First-principles data

[HISS] Ba4Ti3O10 [Fmm2]: calculated widest gap near the Fermi level = 4.575 eV, calculated gap between filled and empty levels = 4.575 eV
[BEEF-vdW] pyrochlore In2Ge2O7, tellurium atom occupying a germanium lattice site, 1 in 8: calculated widest gap near the Fermi level = 0.932 eV, calculated gap between filled and empty levels = 0.932 eV [observed: undoped In2Ge2O7 (C2/m): band gap = 4.43 eV]